DFT results

## Sc₅InN₆ (C2/m)
PW91 results
remark: doubtful: it includes the strain energy of another functional's geometry
E_f: -1.6 eV per atom

## InGaAsSb (Pmm2)
MS2 results
remark: doubtful: it includes the strain energy of another functional's geometry
E_f: -0.1 eV per atom

## Hf2ZrCrC4 (C2/m)
vdW-DF-C09 results
remark: doubtful: it includes the strain energy of another functional's geometry
E_f: -0.7 eV per atom

## Zn3S2Se (P63mc)
PBEsol+D3(BJ) results
E_f: -0.8 eV per atom